Calculated properties

When an O atom (bonded to 1 In and 2 Ga; 3.67 Å from the defect) at interstitial H (charge -1; as a hydroxyl; nearest metals Ga at 2.3 Å, Ga at 2.4 Å, Ga at 2.5 Å, In at 2.5 Å and In at 2.8 Å) in amorphous In-Ga-Zn oxide (In:Ga:Zn = 2:3:1) is calculated with HSE06 on r²SCAN geometries (remark: such values missed their lab check; a learned potential made the glass; it may ionize in a larger cell; metals trap two of the electrons, and in HSE06 such forms are almost never as stable as charge +1), the quadrupole coupling C_Q of ¹⁷O is 5.76 MHz.
We ran DFT-r2SCAN on an O atom (neighbours Ga at 1.81 Å (which has 4 O), Zn at 1.86 Å (3 O), In at 2.44 Å (4 O); 3.69 Å from the defect) at an O vacancy holding one H (charge -1; as H on metal; the missing O was bonded to 2 In and 1 Ga; nearest metals Ga at 1.7 Å, In at 2.6 Å, Ga at 3.2 Å, Zn at 3.3 Å and In at 3.5 Å) in InGaZnO₄ (amorphous, low density, 4.75 g/cm³) (remark: such values missed their lab check; a learned potential made the glass; it may ionize in a larger cell; metals trap two of the electrons, and in HSE06 such forms are almost never as stable as charge +1) and found that its quadrupole coupling C_Q of ¹⁷O is -6.56 MHz and its field-gradient asymmetry η is 0.45.
When an O atom (bonded to 3 In and 1 Ga; 2.77 Å from the defect) at an O vacancy holding one H (charge +1; as H on metal; the missing O was bonded to 2 In and 2 Ga; nearest metals In at 2.2 Å, Ga at 2.4 Å, Ga at 2.4 Å, In at 2.8 Å and Ga at 3.4 Å) in amorphous indium-gallium oxide (1:1 In:Ga) is calculated with DFT-r2SCAN (remark: such values missed their lab check; a learned potential made the glass), the quadrupole coupling C_Q of ¹⁷O is 2.42 MHz and the field-gradient asymmetry η is 0.71.
We ran DFT-r2SCAN on an O atom (bonded to 1 In and 2 Ga; 3.77 Å from the defect) at interstitial H (charge -1; as H on metal; nearest metals Zn at 1.7 Å, Zn at 1.7 Å, In at 2.7 Å, In at 3.2 Å and Zn at 3.4 Å) in In-Ga-Zn oxide (amorphous, 2:1:2 metal atomic ratio) (remark: such values missed their lab check; a learned potential made the glass; usually not the lowest form at this charge) and found that its quadrupole coupling C_Q of ¹⁷O is 3.61 MHz and its field-gradient asymmetry η is 0.40.
We ran LAK on r²SCAN geometries on an O atom (bonded to 4 In; 2.66 Å from the defect) at an O vacancy holding one H (charge +1; as H on metal; the missing O was bonded to 4 In; nearest metals In at 2.1 Å, In at 2.1 Å, In at 2.4 Å, In at 2.5 Å and In at 3.6 Å) in amorphous indium-zinc oxide (1:1 In:Zn) (remark: such values missed their lab check; a learned potential made the glass) and found that its quadrupole coupling C_Q of ¹⁷O is 2.01 MHz.
We ran HSE06 on r²SCAN geometries on an O atom (bonded to 4 In at 2.09 to 2.31 Å) (the lower in coupling of 2 such) in amorphous In-Ga oxide (In:Ga = 3:1) (defect-free, quenched sample 1) (remark: such values missed their lab check; a learned potential made the glass) and found that its quadrupole coupling C_Q of ¹⁷O is 2.26 MHz.
We ran HSE06 on r²SCAN geometries on an O atom (bonded to 4 Zn; 3.00 Å from the defect) at an O vacancy (charge 0; the missing O was bonded to 4 Zn; nearest metals Zn at 1.5 Å, Zn at 1.7 Å, Zn at 2.0 Å, Zn at 2.1 Å and Zn at 2.8 Å) in amorphous gallium-zinc oxide (1:5 Ga:Zn) (remark: such values missed their lab check; a learned potential made the glass) and found that its quadrupole coupling C_Q of ¹⁷O is 2.44 MHz.
When an O atom (bonded to 1 In and 2 Ga at 1.84 to 2.24 Å) in In-Ga-Zn oxide (amorphous, 1:2:1 metal atomic ratio) (pristine structure from quench run 3) is calculated with r²SCAN with semicore states (remark: such values missed their lab check; a learned potential made the glass), the quadrupole coupling C_Q of ¹⁷O is 5.54 MHz.
When an O atom (bonded to 2 Ga and 1 Zn; 3.15 Å from the defect) at an O vacancy (charge +2; the missing O was bonded to 2 In and 2 Zn; nearest metals Zn at 2.1 Å, In at 2.4 Å, In at 2.5 Å, Zn at 2.5 Å and In at 3.2 Å) in amorphous In-Ga-Zn oxide (In:Ga:Zn = 3:1:2) is calculated with DFT-r2SCAN (remark: such values missed their lab check; a learned potential made the glass), the quadrupole coupling C_Q of ¹⁷O is 4.15 MHz and the field-gradient asymmetry η is 0.30.
When an O atom (bonded to 4 In; 3.44 Å from the defect) at interstitial H (charge -1; as a hydroxyl; nearest metals In at 2.4 Å, In at 2.5 Å, In at 2.6 Å, In at 2.8 Å and In at 3.1 Å) in In₂O₃ in the amorphous phase is calculated with DFT-r2SCAN (remark: such values missed their lab check; a learned potential made the glass; the structure isn't a minimum in HSE06; metals trap two of the electrons, and in HSE06 such forms are almost never as stable as charge +1; includes a lasting rearrangement of the glass), the quadrupole coupling C_Q of ¹⁷O is 2.92 MHz and the field-gradient asymmetry η is 0.55.
We ran r²SCAN with semicore states on an O atom (bonded to 4 Zn at 1.94 to 2.15 Å) in amorphous indium-zinc oxide (1:3 In:Zn) (pristine structure from quench run 2) (remark: such values missed their lab check; a learned potential made the glass) and found that its quadrupole coupling C_Q of ¹⁷O is -1.79 MHz.
When an O atom (bonded to 2 Ga and 1 Zn; 2.63 Å from the defect) at an O vacancy holding one H (charge -1; as H on metal; the missing O was bonded to 1 In, 1 Ga and 2 Zn; nearest metals Ga at 1.5 Å, Zn at 1.9 Å, Zn at 2.6 Å, In at 2.7 Å and Ga at 3.6 Å) in In-Ga-Zn oxide (amorphous, 1:3:2 metal atomic ratio) is calculated with HSE06 on r²SCAN geometries (remark: such values missed their lab check; a learned potential made the glass; it may ionize in a larger cell; metals trap two of the electrons, and in HSE06 such forms are almost never as stable as charge +1), the quadrupole coupling C_Q of ¹⁷O is 5.13 MHz.
When an O atom (bonded to 2 In and 3 Zn at 1.99 to 2.60 Å) in amorphous In-Zn oxide (In:Zn = 1:5) (defect-free, quenched sample 1) is calculated with LAK on r²SCAN geometries (remark: such values missed their lab check; a learned potential made the glass; the sign means little, as η is near 1), the quadrupole coupling C_Q of ¹⁷O is -2.75 MHz.
When an O atom (of a hydroxyl; neighbours Ga at 1.87 Å (which has 3 O), Zn at 2.03 Å (4 O), Zn at 2.15 Å (4 O); H at 1.020 Å; 1.02 Å from the defect) at an O vacancy holding two H (charge +2; as one H on metal and a hydroxyl; the missing O was bonded to 2 Ga and 1 Zn; nearest metals Ga at 1.8 Å, Ga at 1.9 Å, Zn at 2.3 Å, Zn at 2.7 Å and Zn at 3.6 Å) in amorphous gallium-zinc oxide (1:2 Ga:Zn) is calculated with LAK on r²SCAN geometries (remark: such values missed their lab check; a learned potential made the glass; the sign means little, as η is near 1), the quadrupole coupling C_Q of ¹⁷O is 4.32 MHz and the field-gradient asymmetry η is 0.94.
We ran DFT-r2SCAN on an O atom (neighbours Ga at 1.91 Å (which has 4 O), Zn at 1.96 Å (3 O), Zn at 2.07 Å (4 O), Zn at 2.14 Å (4 O); 3.06 Å from the defect) at an O vacancy holding one H (charge -1; as H on metal; the missing O was bonded to 1 Ga and 3 Zn; nearest metals Ga at 1.5 Å, Zn at 1.7 Å, Zn at 1.8 Å, Zn at 2.0 Å and Ga at 3.3 Å) in amorphous gallium-zinc oxide (1:1 Ga:Zn) (remark: such values missed their lab check; a learned potential made the glass; metals trap two of the electrons, and in HSE06 such forms are almost never as stable as charge +1) and found that its quadrupole coupling C_Q of ¹⁷O is 1.74 MHz and its field-gradient asymmetry η is 0.36.
When an O atom (bonded to 1 In and 2 Ga at 1.81 to 2.08 Å) in amorphous indium-gallium oxide (2:1 In:Ga) (pristine structure from quench run 1) is calculated with r²SCAN with semicore states (remark: such values missed their lab check; a learned potential made the glass), the quadrupole coupling C_Q of ¹⁷O is 4.86 MHz.
When an O atom (neighbours Ga at 1.91 Å (which has 5 O), Ga at 1.92 Å (5 O), Zn at 2.02 Å (5 O); 2.94 Å from the defect) at an O vacancy (charge 0; the missing O was bonded to 2 Ga and 2 Zn; nearest metals Ga at 1.5 Å, Ga at 1.7 Å, Zn at 2.5 Å, Zn at 2.6 Å and Ga at 3.3 Å) in amorphous gallium-zinc oxide (5:1 Ga:Zn) is calculated with HSE06 on r²SCAN geometries (remark: such values missed their lab check; a learned potential made the glass), the quadrupole coupling C_Q of ¹⁷O is -2.46 MHz and the field-gradient asymmetry η is 0.21.
When an O atom (bonded to 1 Ga and 3 Zn; 2.88 Å from the defect) at an O vacancy holding one H (charge +1; as H on metal; the missing O was bonded to 1 Ga and 2 Zn; nearest metals Ga at 1.8 Å, Zn at 1.9 Å, Zn at 2.3 Å, Zn at 2.6 Å and Ga at 3.3 Å) in In-Ga-Zn oxide (amorphous, 1:3:6 metal atomic ratio) is calculated with DFT-r2SCAN (remark: such values missed their lab check; a learned potential made the glass), the quadrupole coupling C_Q of ¹⁷O is -2.23 MHz and the field-gradient asymmetry η is 0.75.
When an O atom (bonded to 2 In, 1 Ga and 1 Zn; 2.48 Å from the defect) at interstitial H (charge +1; as a hydroxyl; nearest metals Zn at 2.2 Å, Zn at 2.5 Å, In at 2.6 Å, In at 2.7 Å and Ga at 2.9 Å) in In-Ga-Zn oxide (amorphous, 5:1:6 metal atomic ratio) is calculated with LAK on r²SCAN geometries (remark: such values missed their lab check; a learned potential made the glass), the quadrupole coupling C_Q of ¹⁷O is -2.89 MHz.
When an O atom (bonded to 1 In and 2 Zn at 1.82 to 2.05 Å) in In-Ga-Zn oxide (amorphous, 1:1:2 metal atomic ratio) (pristine structure from quench run 4) is calculated with r²SCAN with semicore states (remark: such values missed their lab check; a learned potential made the glass), the quadrupole coupling C_Q of ¹⁷O is 5.08 MHz.
When an O atom (bonded to 1 In, 1 Ga and 1 Zn at 1.83 to 2.16 Å) in In-Ga-Zn oxide (amorphous, 4:2:3 metal atomic ratio) (pristine structure from quench run 3) is calculated with r²SCAN with semicore states (remark: such values missed their lab check; a learned potential made the glass), the quadrupole coupling C_Q of ¹⁷O is 2.85 MHz.
When an O atom (bonded to 3 Ga at 1.80 to 2.14 Å) (the lower in coupling of 2 such) in Ga₂O₃ in the amorphous phase (pristine structure from quench run 4) is calculated with DFT-r2SCAN (remark: such values missed their lab check; a learned potential made the glass), the quadrupole coupling C_Q of ¹⁷O is 4.98 MHz and the field-gradient asymmetry η is 0.62.
We ran LAK on r²SCAN geometries on an O atom (bonded to 3 In and 1 Zn; 3.20 Å from the defect) at interstitial H (charge +1; as a hydroxyl; nearest metals Ga at 2.3 Å, Zn at 2.5 Å, In at 2.7 Å, Ga at 2.7 Å and Zn at 2.8 Å) in In-Ga-Zn oxide (amorphous, 2:1:1 metal atomic ratio) (remark: such values missed their lab check; a learned potential made the glass) and found that its quadrupole coupling C_Q of ¹⁷O is 2.15 MHz.
When an O atom (bonded to 3 In and 1 Zn; 3.00 Å from the defect) at interstitial H (charge -1; as H on metal; nearest metals Zn at 1.7 Å, In at 1.9 Å, Zn at 2.5 Å, Ga at 3.0 Å and In at 3.1 Å) in In-Ga-Zn oxide (amorphous, 3:1:1 metal atomic ratio) is calculated with LAK on r²SCAN geometries (remark: such values missed their lab check; a learned potential made the glass; usually not the lowest form at this charge), the quadrupole coupling C_Q of ¹⁷O is -1.70 MHz.